Simulation summary

* α-cristobalite SiO2(101) with 4.9 single silanols per nm², C atom (in C2H5F4W; bonded to 2 H, C and W) of the adsorbed product of the step O-WF5* + BEt3 → O-WEtF4* + BEt2F (earlier: WF6 binds at O-H and loses F as HF), coverage 0.61 per nm²: HSE06 ΔSCF on r2SCAN+rVV10 geometries (remark: not checked against measurements; the product may have lower forms) core-level C 1s binding-energy shift (relative to C bonded to 3 H and C in gaseous BEt3) -0.20 eV